Within r2SCAN molecular dynamics, the recoil ejection of O from the surface of initially bare cubic TaN(100), then modified (added O: 2.6 per nm²) (kick along the outward normal to the O atom, which has 1 O-Ta bond to the surface and is outermost, 0.77 nm² cell at 0 K, one trajectory after a recoil of 9.244 eV) is found to have a force pulling the O back (at 5.46 fs) of 7.78 eV/Å, a force pulling the O back (at 12.84 fs) of 3.69 eV/Å, a force pulling the O back (at 23.18 fs) of 1.79 eV/Å, a force pulling the O back (at 34.46 fs) of 0.87 eV/Å and a force pulling the O back (at 50.81 fs) of 0.38 eV/Å.